DFT results

Formula, System, Functional, Remark, Result
Co(C2H3O3)(H2O)4⁺ (aq), "octahedral, quartet, ligand bound by 1 alcohol OH and 1 carboxyl O, protonated at coordinated alcohol O; ligand, in any protonation state: glycolate", B3LYP-D4/C-PCM with 12 explicit outer waters, -, average Co–O(carboxyl) bond length 2.090 angstrom; mean bond length from Co to the ligand's alcohol OH 2.139 Å; average Co–OH₂ bond length 2.138 angstrom; total number of HBs donated to the outer solvating waters 9; number of solute–outer water hydrogen bonds with the solute as acceptor 5
fluorite CoSi2(111)/CoSi2(111) interface (Si termination on both sides) with 14.7 × 10¹⁴ O atoms/cm², "bottom to top, close-packed rows parallel, leads twinned", r2SCAN + Landauer transport, this method missed its lab check on sharp joins of pure metals; an idealized interface, RA product 52.8 fΩ m²; average electron reflection coefficient 97.8 %; G/A (Landauer) 0.01851 ×10¹⁵ S/m²
Al(111) with 3.6 Cl per nm² on its terrace, "etch step *AlCl + *Cl → AlCl2(g) (the Al is an adatom, and takes Cl from the terrace), 1.10 nm² cell", r2SCAN+rVV10, another form of the site takes a further ligand with no barrier; other bonds change too; the open-shell product is less sure, zero-point contribution to ΔE_rxn to the separated products -0.02 eV
Mo(C6H6)2 on NH-precovered Mo(110) (9.1 NH/nm²), supercell area of 1.75 nm², rev-vdW-DF2, "this method missed its lab check on clean surfaces; the layer rearranges into a higher form than its reference, and a lower one may exist", adsorption energy ΔE_ads (exothermic negative) -1.16 eV; adsorption energy penalty vs. the clean surface (positive = weaker binding) 0.87 eV
NH/Pt(111), supercell area of 1.29 nm², rev-vdW-DF2, "the surface itself rearranges; may be far too high, as forms that rebuild the surface were set aside", eΦ at an adsorbate coverage of 13.2 per nm² 2.86 eV; average Bader charge per adsorbate at a coverage of 13.2 nm⁻² -0.50 e
an isolated pair of neutral Si and Rh atoms, "lowest electronic state found, relative to the separate atoms", scalar-relativistic LDA, not checked against measurements, potential energy of interaction with the atoms 0.2 Å apart 11283.9 eV; potential energy of interaction with the atoms 0.25 Å apart 6910.4 eV; potential energy of interaction with the atoms 0.3 Å apart 4539.2 eV; potential energy of interaction with the atoms 0.35 Å apart 3158.1 eV; potential energy of interaction with the atoms 0.4 Å apart 2246.4 eV; potential energy of interaction with the atoms 0.45 Å apart 1604.9 eV
surface reaction AlCl3(ads) + ScCl3(ads) → AlCl4(ads) + ScCl2(ads) on Al/Sc-terminated Al3Sc(111), -, harmonic transition-state theory on rev-vdW-DF2, "this method missed its lab check on barriers; only an estimate, as no saddle converged; further bonds break past the saddle", log10 of the forward rate constant in site⁻¹ s⁻¹ at 200 °C and unit coverages -0.9; log10 of the forward rate constant in site⁻¹ s⁻¹ at 300 °C and unit coverages 1.5; log10 of the forward rate constant in site⁻¹ s⁻¹ at 400 °C and unit coverages 3.3
amorphous In-Ga-Zn-O (In:Ga:Zn = 2:2:1), "O atom (bonded to 3 In and 1 Zn at 1.96 to 2.19 Å), sample 3, generated by quenching, no defect introduced", r2SCAN, such values missed their lab check; a learned potential made the glass, ¹⁷O C_Q 2.65 MHz; asymmetry parameter of the nuclear quadrupole interaction 0.75
a-InGaZnO4 at a low density of 5.24 g/cm³, "O atom (bonded to 1 Ga and 2 Zn; 3.06 Å from the defect) at an O vacancy (charge +2; the missing O was bonded to 1 Ga and 3 Zn; nearest metals Zn at 1.8 Å, Ga at 2.0 Å, Zn at 2.8 Å, Zn at 2.8 Å and In at 3.5 Å)", HSE06 on r2SCAN geometries, such values missed their lab check; a learned potential made the glass; includes a lasting rearrangement of the glass, ¹⁷O C_Q 4.92 MHz
S substituting for Al at the coincidence interface of NiAl(110) with two sheets of graphene, "one solute atom per 1.04 nm², matched at 9:20 surface cells, rotated by 30°, graphene strained by 0.8% and -1.2%", rev-vdW-DF2, "not checked against measurements; an idealized interface, with no sites tried inside the graphene", "minimum segregation energy over all sites, relative to a substitutional site in bulk NiAl (negative if bound) -1.71 eV"
the gas-phase dissociative electron attachment e⁻ + IrBr2 → IrBr + Br⁻, -, r2SCAN-D4//ωB97X-D3(BJ), not checked against measurements, thermodynamic energy threshold E_thr at 0 K 0.35 eV
gas-phase reaction Sr(iPrCp)2 → Sr(iPrCp) + iPrCp, -, PBE0-D3(BJ), not checked against measurements, "bond dissociation enthalpy, ΔH_298 359.0 kJ/mol; ΔS of reaction at T = 298 K and p = 1 bar 206 J/(mol K)"